Q: What does RPBE + Boltzmann transport give for CrB-type YSi (remark: the same calculation in r2SCAN missed its lab check)?
A: The phonon-limited electron mean free path at 295 K along the a axis, calculated as ρλ divided by the phonon-limited resistivity is 7.74 nm, the phonon-limited electron mean free path at 295 K along the b axis, calculated as ρλ divided by the phonon-limited resistivity is 8.54 nm, the EMFP at 295 K, ∥ c (ρλ product / phonon-limited resistivity) is 6.79 nm, the λ_e along a (current-weighted, T = 295 K) is 7.83 nm, the current-weighted electron mean free path along the b axis at 295 K is 8.83 nm and the current-weighted electron mean free path along the c axis at 295 K is 7.42 nm.

Task: estimate the r2SCAN + Boltzmann transport result for α-Cr₂Ti (remark: this method missed its lab check).
Answer: electron mean free path λ at 295 K, from the ρλ product and the phonon-limited resistivity 9.44 nm and electronic mean free path at 295 K, weighted by contribution to the current 11.0 nm